Relaxed structures from a DFT study of these cases:
- an O vacancy with 2 N in place of 2 O beside it near the interface of amorphous SiO2 on amorphous InGaZnO4
- an O vacancy near the interface of amorphous SiO2 on amorphous InGaZnO4

They can include metastable forms and reference structures, such as a clean host or a free molecule. Learned potentials proposed many of the starting structures, and made any amorphous part.

A periodic cell (Ga20In20N2O147Si35Zn20, charge +5, net moment 1 μB), relaxed in r2SCAN:
244
Lattice="11 0 0 0 11 0 0 0 26.3236" pbc="T T T"
Si 9.36 10.092 0.13
O 7.694 10.076 0.249
O 4.686 10.288 0.212
O 6.734 1.901 0.354
Zn 8.78 2.135 0.458
Zn 0.521 5.76 0.474
O 1.658 7.417 0.542
O 9.934 0.565 0.567
O 4.614 3.691 0.581
Ga 6.253 0.181 0.725
O 1.988 2.417 0.653
O 1.946 10.312 0.724
In 5.458 5.798 0.944
O 9.624 5.981 1.006
O 6.761 7.461 1.127
O 10.069 9.029 1.14
In 0.855 0.863 1.569
Zn 2.988 3.638 1.912
In 8.725 7.554 1.907
Ga 1.017 8.695 1.862
O 9.137 3.204 2.033
O 1.127 4.727 2.131
O 6.127 10.94 2.519
Zn 4.601 9.592 2.65
O 4.396 5.554 2.701
Ga 10.721 3.678 2.788
O 2.733 8.613 2.822
O 0.013 7.497 3.075
O 0.658 10.303 3.106
O 6.14 2.987 3.241
O 0.503 2.068 3.253
Zn 7.941 2.478 3.292
O 3.584 0.115 3.404
O 3.424 3.023 3.695
Zn 0.937 5.926 3.727
Zn 3.736 7.147 3.66
O 8.248 8.597 3.684
Ga 5.52 4.61 3.844
Zn 7.462 10.346 3.821
O 7.046 5.71 3.942
In 5.084 1.374 3.982
Ga 2.261 10.073 4.067
O 8.614 0.916 4.214
O 5.188 8.394 4.202
O 10.396 4.529 4.467
In 10.683 0.698 4.647
Zn 6.875 7.507 4.781
In 10.045 8.189 4.793
O 2.446 6.266 4.884
Ga 2.623 2.306 5.147
O 6.262 0.063 5.288
In 8.444 4.983 5.311
O 1.747 0.725 5.449
O 4.897 4.842 5.608
O 2.625 9.168 5.644
O 10.636 9.895 5.729
O 7.308 3.269 5.788
O 8.7 6.983 5.92
Zn 5.096 9.489 5.861
O 4.333 2.049 5.998
Ga 3.137 5.048 6.149
Zn 10.858 3.626 6.231
O 0.257 7.056 6.193
In 7.846 1.25 6.314
O 10.059 1.833 6.405
O 1.879 3.628 6.37
Ga 1.971 7.636 6.423
Ga 5.685 3.583 6.809
O 6.244 8.043 6.816
In 2.054 10.562 7.245
O 9.476 4.719 7.292
O 3.19 6.48 7.349
Ga 10.031 6.548 7.479
Zn 10.005 10.249 7.465
O 4.3 10.277 7.511
O 8.15 10.393 7.473
Ga 4.561 1.095 7.636
O 6.22 1.888 7.746
Zn 5.271 6.6 7.69
O 4.033 3.981 7.993
O 6.508 4.886 8.028
Ga 7.508 8.731 7.97
O 1.643 8.663 8.143
O 2.804 1.369 8.319
Zn 10.4 1.784 8.418
Ga 2.411 3.178 8.444
O 0.356 0.071 8.476
Ga 8.11 4.078 8.647
O 8.839 7.523 8.603
O 8.534 2.259 8.706
O 0.482 6.173 8.85
O 0.614 3.253 8.977
O 4.508 7.732 9.222
In 2.393 7.063 9.334
Ga 6.889 1.543 9.541
In 4.815 9.729 9.604
O 5.088 0.78 9.744
O 6.908 9.117 9.717
Zn 4.998 4.232 9.761
Ga 10.942 4.746 9.826
Zn 0.805 9.667 9.886
O 9.098 4.959 10.004
Ga 8.354 6.67 10.233
O 6.615 3.271 10.319
O 3.096 3.192 10.372
O 2.708 10.198 10.441
In 3.131 1.191 10.612
O 3.779 5.765 10.617
O 6.687 6.262 10.793
Ga 5.107 7.06 10.879
O 10.259 10.415 10.902
O 7.561 0.672 11.096
O 1.43 8.052 11.061
In 8.285 9.681 11.217
O 9.278 7.633 11.502
O 0.722 4.983 11.584
Zn 2.705 4.549 11.675
O 9.53 2.544 11.764
O 4.735 8.698 11.772
Ga 10.344 0.898 11.945
In 7.47 2.544 12.131
In 0.322 6.996 12.446
In 2.711 9.191 12.442
O 0.987 1.759 12.459
O 3.571 0.465 12.592
Zn 10.974 3.495 12.582
O 5.485 2.459 12.959
O 7.101 5.107 13.139
O 7.425 8.917 13.239
Si 4.857 1.023 13.44
Zn 8.688 7.522 13.423
O 3.468 4.764 13.455
O 2.378 7.179 13.456
Ga 5.582 8.838 13.463
O 9.619 10.934 13.47
O 5.986 10.901 13.57
O 9.903 5.883 13.703
O 1.207 10.186 13.722
O 5.086 6.923 13.776
O 10.414 8.362 13.881
N 7.172 5.917 13.961
Si 3.59 6.311 14.101
Zn 7.768 0.093 14.24
In 1.973 1.088 14.175
O 8.033 2.19 14.24
Si 10.677 9.893 14.232
O 4.028 9.296 14.47
O 10.49 3.492 14.554
In 4.547 3.521 14.709
O 4.023 1.536 14.781
Si 10.158 5.068 15.064
Si 9.073 2.849 15.273
O 6.102 4.233 15.695
O 3.485 5.865 15.68
N 8.708 4.513 15.82
O 10.373 10.259 15.785
Si 7.213 5.258 15.986
O 1.607 1.464 16.104
O 0.24 5.657 16.059
Si 4.169 9.525 16.088
O 5.402 10.543 16.275
O 9.587 1.789 16.36
O 7.856 10.947 16.359
Si 9.462 0.199 16.739
O 2.82 10.158 16.696
O 6.915 6.583 16.824
O 4.716 8.166 16.779
O 4.003 3.637 16.94
Si 6.453 0.244 17.242
Si 3.548 5.222 17.175
Si 2.311 0.616 17.286
O 6.076 1.828 17.28
Si 0.532 5.565 17.669
Si 5.635 7.232 17.725
O 2.095 5.166 17.825
Si 4.707 2.472 17.928
O 3.607 1.314 17.987
O 4.678 5.959 18.06
O 0.318 7.036 18.275
O 9.736 10.816 18.256
O 10.572 4.492 18.381
O 1.242 0.437 18.462
O 6.564 10.617 18.708
O 6.233 8.03 18.991
Si 10.822 0.612 19.203
O 10.147 2.069 19.218
O 5.135 3.163 19.299
O 2.503 7.949 19.473
Si 10.373 3.572 19.721
Si 0.995 7.393 19.704
Si 6.012 9.492 19.761
O 4.413 9.66 19.928
O 3.136 4.293 20.483
O 0.108 8.496 20.452
O 0.716 3.513 20.599
O 9.121 4.103 20.609
O 1.095 6.053 20.591
O 0.043 0.067 20.686
Si 4.682 3.901 20.673
Si 3.333 8.702 20.655
O 5.458 5.31 20.878
Si 1.707 4.658 21.116
O 6.68 9.677 21.203
Si 0.639 9.728 21.371
O 2.261 9.605 21.477
O 4.075 7.571 21.564
O 4.923 2.932 21.935
Si 5.056 6.371 22.047
Si 8.799 3.972 22.198
O 7.497 3.065 22.452
O 6.452 7.007 22.515
O 1.825 4.735 22.715
Si 6.843 10.349 22.708
O 6.144 0.807 22.765
O 0.004 9.664 22.835
Si 6.096 2.403 22.926
O 10.141 3.41 22.906
O 8.54 5.415 22.922
O 8.94 8.032 22.862
O 8.452 10.59 22.882
O 4.333 5.507 23.24
Si 7.888 6.873 23.217
Si 9.506 9.472 23.377
Si 2.907 5.013 23.871
O 6.254 9.438 23.894
O 5.737 2.838 24.461
Si 10.556 3.402 24.471
O 0.708 2.284 24.709
O 2.963 3.626 24.737
O 2.41 6.274 24.767
O 7.668 6.887 24.838
O 9.671 9.567 24.977
O 2.962 0.856 25.128
O 10.892 4.869 25.126
O 2.909 9.026 25.067
O 9.113 3.118 25.215
Si 2.208 2.312 25.349
In 6.298 8.412 25.625
In 8.724 5.221 25.659
Si 2.843 7.519 25.708
Si 3.124 10.418 25.907
Si 5.901 3.197 26.033
O 4.412 7.25 26.147
O 6.84 4.531 26.256

A periodic cell (Ga20In20N2O147Si35Zn20, charge +6), relaxed in r2SCAN:
244
Lattice="11 0 0 0 11 0 0 0 26.3236" pbc="T T T"
Si 9.349 10.084 0.125
O 6.72 1.894 0.329
O 7.683 10.062 0.254
O 4.595 10.35 0.347
Zn 8.76 2.118 0.386
Zn 0.57 5.775 0.431
O 9.916 0.565 0.53
O 1.957 2.434 0.642
O 4.604 3.702 0.604
O 1.695 7.43 0.559
Ga 6.239 0.174 0.711
O 1.866 10.325 0.708
In 5.47 5.806 0.972
O 9.69 5.957 1.065
O 6.877 7.389 1.069
O 10.078 9.045 1.145
In 0.812 0.898 1.564
Ga 1.008 8.741 1.836
Zn 2.971 3.642 1.898
In 8.795 7.548 1.946
O 9.151 3.19 1.965
O 1.142 4.743 2.111
O 6.135 10.997 2.519
Zn 4.538 9.686 2.552
Ga 10.709 3.713 2.745
O 4.394 5.605 2.715
O 2.708 8.679 2.809
O 10.995 7.545 3.078
O 0.631 10.35 3.114
Zn 7.946 2.475 3.214
O 0.499 2.113 3.255
O 6.16 3.026 3.284
O 3.554 0.191 3.404
Zn 3.732 7.219 3.621
O 3.438 3.111 3.707
Zn 0.932 5.965 3.665
O 8.248 8.621 3.69
Zn 7.447 10.365 3.811
Ga 5.483 4.634 3.864
O 7.013 5.741 3.946
In 5.097 1.401 3.976
O 5.178 8.471 4.137
Ga 2.244 10.122 4.059
O 8.598 0.947 4.21
O 10.367 4.557 4.429
In 10.666 0.725 4.636
Zn 6.841 7.547 4.735
O 2.428 6.325 4.838
In 10.041 8.225 4.811
Ga 2.619 2.325 5.114
O 6.253 0.092 5.29
In 8.424 5.008 5.282
O 1.733 0.76 5.444
O 4.876 4.894 5.643
O 2.615 9.2 5.631
O 10.65 9.927 5.749
Zn 5.07 9.519 5.815
O 7.297 3.319 5.869
O 8.698 7.002 5.925
O 4.323 2.086 5.991
Ga 3.081 5.077 6.064
Zn 10.852 3.639 6.171
O 0.255 7.077 6.196
In 7.824 1.278 6.308
O 10.047 1.855 6.399
O 1.873 3.647 6.355
Ga 1.965 7.665 6.405
Ga 5.649 3.605 6.839
O 6.205 8.048 6.775
In 2.014 10.584 7.223
O 9.488 4.73 7.261
O 3.148 6.46 7.325
Ga 10.016 6.563 7.459
O 4.28 10.298 7.479
Zn 9.97 10.279 7.467
O 8.118 10.392 7.47
Ga 4.536 1.115 7.608
Zn 5.235 6.57 7.593
O 6.193 1.888 7.764
Ga 7.48 8.718 7.929
O 4.044 3.963 8.047
O 6.494 4.908 8.059
O 1.649 8.677 8.144
O 2.791 1.369 8.328
Zn 10.392 1.804 8.401
Ga 2.407 3.183 8.446
O 0.334 0.081 8.482
Ga 8.126 4.08 8.544
O 8.808 7.517 8.588
O 8.516 2.264 8.693
O 0.443 6.184 8.868
O 0.613 3.256 8.983
O 4.471 7.73 9.169
In 2.365 7.038 9.309
Ga 6.868 1.548 9.547
In 4.785 9.734 9.527
O 6.869 9.088 9.692
O 5.076 0.763 9.776
Zn 4.987 4.205 9.795
Ga 10.912 4.734 9.818
Zn 0.812 9.655 9.857
O 9.068 4.926 9.971
Ga 8.326 6.633 10.189
O 3.069 3.178 10.407
O 6.579 3.246 10.362
O 2.708 10.177 10.452
In 3.128 1.175 10.622
O 3.773 5.77 10.658
Ga 5.111 7.077 10.778
O 6.687 6.28 10.855
O 10.284 10.373 10.928
O 1.419 8.015 11.05
O 7.578 0.665 11.087
In 8.298 9.672 11.14
O 9.248 7.593 11.464
O 0.679 4.981 11.602
Zn 2.681 4.54 11.688
O 9.558 2.509 11.783
O 4.735 8.651 11.8
Ga 10.37 0.864 11.963
In 7.502 2.561 12.122
In 0.202 6.979 12.365
In 2.693 9.124 12.409
O 1.014 1.724 12.489
O 3.599 0.414 12.619
Zn 0.002 3.459 12.598
O 5.503 2.458 12.959
O 6.215 4.946 13.193
O 7.469 8.96 13.201
Si 4.855 1.047 13.442
N 6.278 6.101 13.423
O 2.374 7.117 13.44
Zn 8.591 7.454 13.379
Ga 5.655 9.113 13.359
O 9.697 10.943 13.52
O 3.332 4.616 13.568
O 6.038 10.973 13.57
O 1.256 10.107 13.737
O 9.687 5.867 13.77
O 5.082 6.731 13.758
O 10.395 8.318 13.806
Si 3.422 6.15 14.142
In 1.996 1.036 14.194
Si 10.712 9.82 14.226
Zn 7.85 0.109 14.26
O 8.025 2.186 14.272
O 10.468 3.516 14.545
O 4.186 9.14 14.503
In 4.722 3.501 14.725
O 4.047 1.556 14.789
Si 10.079 5.063 15.102
Si 9.126 2.777 15.288
O 6.068 4.615 15.711
O 3.487 5.939 15.734
O 10.387 10.103 15.792
N 8.736 4.376 15.979
O 0.194 5.682 16.049
O 1.637 1.216 16.143
Si 4.356 9.419 16.114
O 5.48 10.564 16.244
O 9.714 1.677 16.284
Si 7.326 5.101 16.446
O 7.918 10.933 16.392
Si 9.543 0.11 16.738
O 5.053 8.112 16.783
O 2.996 9.982 16.761
O 4.073 3.64 16.926
Si 3.571 5.215 17.204
Si 6.509 0.242 17.256
Si 2.417 0.429 17.315
O 6.13 1.845 17.278
O 7.127 6.416 17.305
Si 0.543 5.586 17.657
O 2.094 5.12 17.787
Si 4.731 2.45 17.934
Si 5.733 7.18 17.916
O 3.67 1.263 17.958
O 4.664 5.966 18.121
O 0.381 7.067 18.25
O 9.83 10.768 18.259
O 10.579 4.534 18.387
O 1.386 0.2 18.518
O 6.567 10.602 18.718
O 10.41 2.047 19.048
Si 10.954 0.545 19.182
O 6.217 8.025 19.188
O 5.137 3.166 19.298
O 2.532 7.999 19.477
Si 10.443 3.523 19.67
Si 1.026 7.431 19.695
Si 6.011 9.54 19.843
O 4.414 9.725 19.99
O 0.127 8.525 20.446
O 9.105 3.882 20.508
O 3.149 4.322 20.477
O 0.733 3.547 20.616
O 1.124 6.087 20.572
O 0.073 0.095 20.707
Si 4.688 3.916 20.68
Si 3.341 8.733 20.686
O 5.478 5.321 20.881
Si 1.723 4.697 21.12
O 6.691 9.759 21.267
Si 0.647 9.743 21.396
O 2.264 9.608 21.526
O 4.078 7.58 21.567
O 4.92 2.941 21.934
Si 8.8 3.95 22.107
Si 5.065 6.387 22.051
O 7.487 3.096 22.468
O 6.443 7.05 22.532
O 8.575 5.476 22.604
O 1.837 4.782 22.718
O 6.133 0.847 22.848
O 8.916 8.082 22.809
Si 6.846 10.401 22.782
O 10.135 3.446 22.872
O 10.996 9.685 22.852
Si 6.088 2.445 22.952
O 8.454 10.642 22.957
Si 7.93 6.853 23.115
O 4.347 5.513 23.239
Si 9.497 9.486 23.384
Si 2.923 5.028 23.878
O 6.245 9.484 23.96
Si 10.544 3.437 24.435
O 5.718 2.913 24.471
O 0.691 2.314 24.684
O 2.958 3.634 24.734
O 7.755 6.787 24.747
O 2.449 6.28 24.799
O 9.648 9.501 24.99
O 2.932 0.865 25.13
O 10.882 4.898 25.106
O 2.93 9.043 25.091
O 9.1 3.15 25.18
Si 2.185 2.326 25.337
In 6.426 8.322 25.58
In 8.738 5.21 25.749
Si 2.887 7.536 25.729
Si 3.086 10.44 25.931
Si 5.888 3.212 26.051
O 4.463 7.276 26.163
O 6.846 4.525 26.312

A periodic cell (Ga20In20N2O147Si35Zn20, charge +4, net moment 2 μB), relaxed in r2SCAN:
244
Lattice="11 0 0 0 11 0 0 0 26.3236" pbc="T T T"
Si 9.373 10.077 0.136
O 4.727 10.273 0.137
O 7.708 10.062 0.245
O 6.742 1.881 0.352
Zn 8.791 2.121 0.477
Zn 0.521 5.744 0.508
O 1.659 7.405 0.545
O 9.95 0.548 0.573
O 4.623 3.677 0.57
Ga 6.26 0.161 0.735
O 2.004 2.408 0.655
O 1.996 10.305 0.733
In 5.456 5.784 0.952
O 9.621 5.969 1.018
O 6.764 7.445 1.114
O 10.072 9.005 1.143
In 0.882 0.839 1.573
Zn 2.99 3.629 1.929
In 8.719 7.541 1.916
Ga 1.024 8.659 1.894
O 9.118 3.193 2.053
O 1.118 4.709 2.159
O 6.117 10.881 2.521
O 4.377 5.513 2.699
Zn 4.62 9.524 2.725
Ga 10.706 3.658 2.808
O 2.736 8.562 2.852
O 0.01 7.463 3.093
O 0.668 10.272 3.095
O 0.481 2.039 3.243
O 6.119 2.939 3.221
Zn 7.925 2.457 3.318
O 3.593 0.05 3.422
O 3.407 2.942 3.683
Zn 3.714 7.086 3.716
O 8.229 8.567 3.69
Ga 5.511 4.564 3.838
Zn 0.918 5.89 3.79
Zn 7.452 10.317 3.847
O 7.036 5.665 3.946
In 5.066 1.338 4.001
Ga 2.25 10.043 4.091
O 8.6 0.886 4.221
O 5.183 8.323 4.257
O 10.38 4.505 4.488
In 10.672 0.684 4.651
Zn 6.867 7.453 4.83
In 10.02 8.157 4.803
O 2.431 6.224 4.947
Ga 2.613 2.292 5.173
O 6.244 0.02 5.305
In 8.42 4.946 5.342
O 1.738 0.697 5.445
O 4.866 4.768 5.577
O 2.609 9.132 5.662
O 10.64 9.87 5.705
O 7.28 3.221 5.766
O 8.65 6.967 5.922
Zn 5.084 9.435 5.912
O 4.317 2 6.014
Ga 3.161 5.031 6.249
O 0.215 7.041 6.21
In 7.833 1.226 6.338
Zn 10.841 3.616 6.281
O 10.042 1.813 6.404
O 1.857 3.607 6.373
Ga 1.941 7.607 6.46
Ga 5.66 3.552 6.801
O 6.2 8.017 6.912
O 9.431 4.699 7.308
In 2.048 10.533 7.252
O 3.193 6.505 7.4
Zn 10.023 10.212 7.449
O 8.17 10.358 7.428
Ga 9.991 6.528 7.51
O 4.283 10.226 7.554
Ga 4.554 1.044 7.663
O 6.193 1.871 7.765
Zn 5.269 6.642 7.942
O 3.977 3.99 7.958
O 6.466 4.868 8.002
Ga 7.502 8.736 7.994
O 1.602 8.649 8.161
O 2.786 1.334 8.308
Zn 10.364 1.755 8.425
Ga 2.377 3.143 8.444
O 0.342 0.058 8.476
O 8.795 7.503 8.629
O 8.501 2.225 8.704
Ga 8.02 4.041 8.71
O 0.433 6.156 8.833
O 0.565 3.244 8.938
In 2.35 7.034 9.374
O 4.429 7.682 9.453
Ga 6.852 1.527 9.583
O 6.927 9.195 9.722
In 4.81 9.664 9.678
O 5.069 0.737 9.759
Zn 4.975 4.309 9.751
Ga 10.863 4.727 9.798
Zn 0.79 9.67 9.901
O 9.021 4.973 10.007
O 3.068 3.14 10.317
O 6.615 3.305 10.262
Ga 8.215 6.665 10.259
O 2.659 10.184 10.523
In 3.099 1.159 10.611
O 3.65 5.667 10.618
O 6.504 6.246 10.644
O 10.256 10.467 10.912
O 1.372 8.047 11.061
O 7.551 0.751 11.163
In 8.3 9.745 11.209
Ga 4.94 6.914 11.281
O 0.643 4.997 11.505
O 9.126 7.638 11.533
Zn 2.575 4.428 11.634
O 9.545 2.623 11.723
O 4.731 8.824 11.827
Ga 10.354 0.977 11.931
In 7.502 2.716 12.128
O 1.003 1.823 12.405
In 0.201 7.006 12.395
In 2.656 9.144 12.489
O 3.604 0.602 12.61
Zn 10.953 3.573 12.621
O 5.477 2.701 12.885
O 7.244 5.261 13.162
O 4.666 6.509 13.174
O 7.453 9.165 13.252
Si 4.839 1.294 13.42
Ga 5.632 9.344 13.356
O 9.708 0.073 13.497
O 2.904 4.593 13.547
O 2.112 7.219 13.542
Zn 8.591 7.591 13.485
O 5.995 0.194 13.588
O 10.034 5.853 13.7
O 1.244 10.227 13.741
O 10.329 8.45 13.807
Si 3.286 6.187 13.945
In 1.981 1.204 14.134
N 7.346 6.084 14.079
Zn 7.843 0.22 14.217
O 8.069 2.258 14.228
Si 10.697 9.945 14.219
O 4.13 9.222 14.45
O 10.564 3.46 14.583
In 4.573 3.799 14.61
O 4.013 1.797 14.743
Si 10.236 5.054 15.065
Si 9.109 2.882 15.293
O 6.176 4.295 15.648
O 3.603 5.879 15.563
N 8.789 4.523 15.835
Si 7.307 5.354 15.814
O 10.381 10.243 15.784
O 1.592 1.393 16.08
O 0.319 5.658 16.057
Si 4.244 9.516 16.067
O 5.422 10.603 16.205
O 7.878 10.953 16.349
O 9.598 1.784 16.362
Si 9.484 0.198 16.732
O 2.882 10.129 16.665
O 7.016 6.615 16.787
O 4.829 8.201 16.782
O 4.048 3.69 16.907
Si 3.626 5.276 17.108
Si 6.471 0.27 17.208
Si 2.349 0.585 17.247
O 6.115 1.854 17.261
Si 0.599 5.577 17.657
Si 5.76 7.235 17.688
O 2.185 5.271 17.785
O 3.635 1.338 17.909
Si 4.731 2.506 17.865
O 4.758 5.992 18.001
O 9.775 10.808 18.248
O 0.322 7.03 18.289
O 10.694 4.468 18.387
O 1.307 0.384 18.451
O 6.552 10.616 18.666
O 6.317 8.024 18.987
Si 10.883 0.587 19.181
O 10.229 2.052 19.199
O 5.134 3.154 19.271
O 2.514 7.932 19.477
Si 10.443 3.551 19.714
Si 1.008 7.377 19.712
Si 6.049 9.483 19.733
O 4.447 9.621 19.917
O 3.165 4.301 20.49
O 0.129 8.477 20.476
O 0.759 3.484 20.633
Si 4.708 3.887 20.65
O 9.177 4.074 20.592
O 1.109 6.034 20.596
Si 3.361 8.677 20.648
O 0.092 0.051 20.672
O 5.491 5.292 20.872
Si 1.737 4.65 21.126
O 6.717 9.697 21.176
Si 0.675 9.717 21.374
O 2.296 9.586 21.479
O 4.093 7.544 21.561
O 4.955 2.918 21.915
Si 5.084 6.351 22.039
Si 8.832 3.967 22.179
O 7.526 3.064 22.436
O 6.478 7 22.498
O 1.851 4.736 22.724
Si 6.876 10.344 22.691
O 6.179 0.803 22.768
O 0.034 9.667 22.839
Si 6.127 2.401 22.915
O 10.159 3.408 22.917
O 8.569 5.418 22.886
O 8.968 8.029 22.865
O 8.485 10.586 22.872
O 4.365 5.494 23.243
Si 7.912 6.868 23.205
Si 9.534 9.469 23.377
Si 2.937 5.005 23.876
O 6.294 9.415 23.865
O 5.769 2.84 24.451
Si 10.566 3.398 24.484
O 0.722 2.283 24.715
O 2.985 3.613 24.735
O 2.433 6.261 24.772
O 7.68 6.871 24.825
O 9.694 9.564 24.978
O 2.97 0.847 25.117
O 10.899 4.865 25.142
O 2.909 9.011 25.061
O 9.126 3.107 25.23
Si 2.224 2.304 25.352
In 6.3 8.411 25.616
In 8.729 5.212 25.669
Si 2.848 7.51 25.715
Si 3.148 10.407 25.894
Si 5.915 3.183 26.031
O 4.417 7.245 26.156
O 6.85 4.52 26.266

A periodic cell (Ga20In20N2O147Si35Zn20, charge +6), relaxed in HSE06:
244
Lattice="11 0 0 0 11 0 0 0 26.3236" pbc="T T T"
Si 9.348 10.081 0.087
O 7.689 10.068 0.238
O 6.731 1.905 0.32
Zn 8.769 2.108 0.293
O 9.925 0.565 0.447
Zn 0.599 5.813 0.389
O 4.576 10.416 0.362
O 1.949 2.418 0.609
O 4.632 3.705 0.618
O 1.736 7.459 0.556
Ga 6.246 0.18 0.689
O 1.862 10.342 0.677
In 5.489 5.818 0.97
O 6.945 7.358 1.001
O 9.72 5.984 1.056
O 10.096 9.079 1.122
In 0.784 0.898 1.516
Ga 1.047 8.779 1.825
O 9.175 3.195 1.867
Zn 2.978 3.599 1.873
In 8.835 7.587 1.914
O 1.171 4.75 2.063
O 6.172 0.049 2.503
Zn 4.562 9.739 2.554
Ga 10.722 3.733 2.663
O 4.44 5.646 2.718
O 2.734 8.735 2.795
Zn 8.014 2.463 3.132
O 0.011 7.593 3.052
O 0.665 10.391 3.091
O 0.476 2.123 3.18
O 3.618 0.204 3.477
O 6.279 3.054 3.492
Zn 0.938 5.995 3.596
Zn 3.759 7.275 3.604
O 8.268 8.648 3.643
O 3.535 3.079 3.667
Zn 7.487 10.405 3.796
Ga 5.47 4.653 3.888
In 5.152 1.422 3.992
O 6.994 5.758 3.964
O 5.208 8.518 4.125
Ga 2.259 10.163 4.059
O 8.626 0.988 4.215
O 10.36 4.583 4.325
In 10.699 0.775 4.617
Zn 6.865 7.581 4.726
O 2.415 6.411 4.782
In 10.05 8.263 4.779
Ga 2.695 2.359 5.117
In 8.467 5.053 5.198
O 6.305 0.135 5.292
O 1.766 0.809 5.432
O 2.601 9.249 5.634
O 4.84 4.905 5.667
O 10.63 9.974 5.692
Zn 5.096 9.579 5.804
O 8.699 7.042 5.865
O 4.371 2.144 6.043
Ga 3.029 5.151 5.983
O 7.427 3.428 6.143
Zn 10.929 3.671 6.079
O 1.898 3.713 6.172
O 0.241 7.153 6.192
In 7.852 1.298 6.332
O 10.091 1.901 6.356
Ga 1.946 7.729 6.41
O 6.182 8.083 6.767
Ga 5.591 3.624 6.882
O 9.594 4.785 7.117
In 2.035 10.644 7.225
O 3.087 6.469 7.303
Ga 10.008 6.611 7.444
Zn 9.989 10.293 7.429
O 4.271 10.351 7.463
O 8.136 10.383 7.467
Zn 5.148 6.644 7.559
Ga 4.54 1.16 7.684
O 6.206 1.898 7.801
Ga 7.462 8.729 7.924
O 6.513 4.942 8.039
O 1.646 8.725 8.135
O 4.107 3.972 8.242
Ga 8.191 4.013 8.159
O 2.804 1.408 8.378
Zn 10.463 1.85 8.353
O 0.339 0.101 8.462
O 8.548 2.231 8.612
O 8.724 7.473 8.554
Ga 2.496 3.211 8.721
O 0.638 3.356 8.884
O 0.349 6.254 8.892
O 4.393 7.753 9.151
In 2.267 7.07 9.309
In 4.764 9.728 9.488
Ga 6.919 1.554 9.561
Zn 5.435 4.445 9.717
O 6.825 9.047 9.684
O 5.08 0.731 9.776
Ga 10.832 4.747 9.77
O 8.981 4.861 9.762
Zn 0.797 9.709 9.87
Ga 8.159 6.497 10.082
O 6.569 3.128 10.489
O 2.702 10.157 10.498
O 2.839 3.084 10.595
O 6.434 6.113 10.609
In 3.205 1.128 10.704
O 3.509 5.93 10.707
Ga 4.945 7.094 10.788
O 10.229 10.325 10.944
O 7.575 0.608 11.081
O 1.298 8.035 11.062
In 8.246 9.614 11.137
O 9.027 7.444 11.425
O 0.544 4.974 11.58
Zn 2.64 4.58 11.727
O 9.527 2.448 11.802
O 4.685 8.635 11.838
Ga 10.327 0.806 12.003
In 7.49 2.462 12.191
In 0.007 6.954 12.234
In 2.615 9.045 12.412
O 0.934 1.658 12.601
Zn 10.975 3.41 12.597
O 3.595 0.401 12.692
O 5.503 2.442 13.063
O 6.196 4.976 13.171
O 7.414 8.945 13.167
N 6.248 6.117 13.446
Zn 8.473 7.396 13.401
Ga 5.615 9.137 13.374
Si 4.83 1.045 13.533
O 2.411 7.137 13.471
O 9.655 10.885 13.545
O 3.324 4.634 13.604
O 6.02 10.977 13.632
O 10.315 8.278 13.714
O 9.578 5.846 13.836
O 5.109 6.716 13.797
O 1.216 10.037 13.754
In 1.962 0.959 14.243
Si 3.424 6.16 14.179
Si 10.667 9.747 14.213
Zn 7.835 0.083 14.327
O 8.041 2.143 14.316
O 10.452 3.514 14.561
O 4.215 9.115 14.576
O 3.995 1.569 14.848
In 4.685 3.509 14.757
Si 10.037 5.042 15.136
Si 9.15 2.734 15.317
O 6.086 4.59 15.702
O 3.518 5.942 15.766
O 10.335 9.993 15.786
N 8.741 4.303 16.048
O 0.158 5.674 16.067
O 1.628 1.07 16.192
Si 4.412 9.384 16.173
O 9.773 1.607 16.261
O 5.503 10.559 16.297
O 7.934 10.927 16.45
Si 7.326 5.029 16.49
Si 9.574 0.055 16.743
O 5.148 8.088 16.814
O 3.061 9.912 16.86
O 4.089 3.643 16.964
Si 3.579 5.217 17.233
Si 6.53 0.235 17.31
O 6.142 1.833 17.336
Si 2.451 0.355 17.37
O 7.141 6.327 17.374
Si 0.538 5.578 17.663
O 2.093 5.123 17.781
O 3.675 1.256 17.975
Si 4.733 2.438 17.964
Si 5.773 7.142 17.96
O 4.661 5.968 18.157
O 0.376 7.052 18.269
O 9.896 10.729 18.257
O 10.6 4.513 18.401
O 1.449 0.133 18.597
O 6.588 10.582 18.762
O 10.491 2.014 19.023
Si 0 0.507 19.194
O 6.251 7.998 19.226
O 5.13 3.153 19.327
O 2.526 7.984 19.498
Si 10.467 3.481 19.659
Si 1.024 7.416 19.711
Si 6.025 9.513 19.869
O 4.428 9.69 20.004
O 9.099 3.789 20.464
O 3.141 4.301 20.508
O 0.133 8.508 20.468
O 0.729 3.536 20.639
O 1.123 6.072 20.582
O 0.067 0.075 20.728
Si 4.68 3.904 20.702
Si 3.339 8.719 20.699
O 5.465 5.31 20.896
Si 1.715 4.687 21.137
O 6.691 9.751 21.293
Si 0.655 9.728 21.41
O 2.27 9.601 21.537
O 4.065 7.566 21.584
O 4.924 2.93 21.951
Si 8.795 3.942 22.053
Si 5.058 6.38 22.058
O 8.559 5.492 22.441
O 7.492 3.1 22.467
O 6.429 7.05 22.541
O 1.832 4.793 22.733
O 10.133 3.493 22.84
O 8.908 8.079 22.761
Si 6.861 10.403 22.792
O 6.155 0.849 22.867
O 0.004 9.664 22.866
Si 6.101 2.446 22.958
Si 7.941 6.832 23.049
O 8.468 10.636 22.956
O 4.346 5.509 23.246
Si 9.496 9.463 23.364
Si 2.925 5.036 23.885
O 6.265 9.498 23.98
Si 10.549 3.483 24.396
O 5.734 2.921 24.473
O 0.688 2.353 24.648
O 2.963 3.643 24.739
O 7.801 6.736 24.681
O 2.471 6.291 24.812
O 9.614 9.442 24.972
O 2.914 0.87 25.091
O 9.106 3.196 25.135
O 10.882 4.931 25.081
O 2.968 9.057 25.088
Si 2.176 2.331 25.306
In 6.493 8.274 25.526
Si 2.925 7.554 25.726
In 8.752 5.218 25.771
Si 3.09 10.463 25.915
Si 5.903 3.224 26.048
O 4.5 7.283 26.152
O 6.854 4.537 26.311
